DFT results

SiH₂I₂ adsorbate on tetragonal MoSi₂(112) (Si termination) precovered with C₆H₆ at 1.8 nm⁻², 1.65 nm² cell by rev-vdW-DF2 (remark: this method missed its lab check on clean surfaces) -> adsorption energy E_ads (negative = bound) -0.70 eV
atomic N adsorbed on bare Si(111), with adatoms and rest atoms (2×2), coverage 0.65 per nm² by RPBE-D3//r2SCAN+rVV10 (remark: the same calculation in r2SCAN+rVV10 missed its lab check) -> adsorption energy (negative if bound) -5.06 eV, energy of adsorption from half an isolated N₂ molecule 0.00 eV
Si₂H₆/PF₃-covered δ-Ni₂Si(100) (b < a < c, Ni-terminated, 2.9 PF₃/nm²), 1.05 nm² cell by r2SCAN+rVV10//rev-vdW-DF2 (remark: the same calculation in rev-vdW-DF2 missed its lab check on clean surfaces; the layer rearranges into a higher form than its reference, and a lower one may exist; it may split as it lands) -> adsorption energy E_ads (negative = bound) -3.09 eV, shift in adsorption energy vs. the clean surface (positive if weaker) 0.36 eV
O2 adsorbed on Ir(111) precovered with 1.2 (Cp) per nm², 1.61 nm² cell by optB88-vdW//rev-vdW-DF2 (remark: the same calculation in rev-vdW-DF2 missed its lab check on clean surfaces) -> adsorption energy E_ads (negative = bound) -1.65 eV
Al(N(CH3)2)3 adsorbed on Al/Sc-terminated Al3Sc(111) precovered with 3.4 N(CH3)2 per nm², 2.03 nm² cell by optB88-vdW//rev-vdW-DF2 (remark: the same calculation in rev-vdW-DF2 missed its lab check on clean surfaces) -> adsorption energy E_ads (negative = bound) -0.81 eV
Al(CH3CH(CH2)CH3)2(Me-amd) adsorbed on Al/Cu-terminated θ-CuAl2(101), Me-amd: N,N'-dimethylacetamidinate by RPBE//rev-vdW-DF2 (remark: the same calculation in rev-vdW-DF2 missed its lab check) -> adsorption energy E_ads (negative = bound) 0.32 eV, formation energy ΔEf with respect to solid aluminum and gaseous CH₄, NH₃ and H₂ 11.15 eV
NF3 adsorbed on GaN(0001), with NH2 on three in four of the top Ga atoms and NH3 on the rest, coverage 0.95 per nm², intact by HSE06-D3//r2SCAN+rVV10 (remark: not checked against measurements; the slab has an unscreened polarization field) -> adsorption energy (negative if bound) -0.12 eV
Al(CH₃)₂Cl on Al/Rh-terminated RhAl(110) with 3.0 preadsorbed PF₃ per nm², 1.01 nm² cell by r2SCAN+rVV10//rev-vdW-DF2 (remark: the same calculation in rev-vdW-DF2 missed its lab check on clean surfaces) -> adsorption energy E_ads (negative = bound) -1.72 eV, shift in adsorption energy vs. the clean surface (positive if weaker) 0.14 eV